r2SCAN+rVV10 predicts that a surface Mo atom (bonded to 10 Mo, and to N of the adsorbate; 0.1 Å above the adsorbate-free surface's top heavy atom; one of 2 alike) beside intact adsorbed imidazole on clean Mo(110) (coverage 0.89 per nm²) has a shortest Mo-Mo bond distance of 2.64 Å, a longest Mo–Mo bond length of 3.18 Å and a substrate–adsorbate bond distance d(Mo–N) of 2.16 Å.